Simulation summary

Ruddlesden–Popper SrDy2Al2O7 by DFT-r2SCAN → formation energy per atom -3.58 eV/atom
monoclinic TiVO4 in C2/m by r2SCAN+U → mean atomic volume 11.7 A^3/atom
rhombohedral Yb3Cd2As2Se2 in R-3m by DFT-r2SCAN → formation energy per atom -1.39 eV/atom
LiNi2ScO4 in Cmmm by r2SCAN+U+rVV10 → net magnetization 0.00 μ_B/atom
rhombohedral Ca2Cd2As2S in R-3m, neutral S vacancy by r2SCAN+rVV10 → M_tot(with vacancy) − M_tot(pristine) 0.00 μB
monoclinic CuZnSi3N5 in P21, (101) facet by DFT-r2SCAN → E_surf 1.60 J/m²
orthorhombic YTaC2 in Pnma by DFT-r2SCAN → ρ_calc 8.79 g/cm3, decomposition energy ΔE_d (compound minus competing phases) 33 meV atom⁻¹, cohesive energy of the solid 7.43 eV/atom, electronic density of states at the Fermi level N(E_F) 0.24 per eV per atom
W2B in I4/mcm, (312) surface by DFT-r2SCAN → electron work function 4.57 eV